According to PBEsol, Si: the Si(001) surface with 3 Ge and 2 H added, and 1 Si removed, structure 754a42 has an energy relative to the initial configuration of -0.02 eV.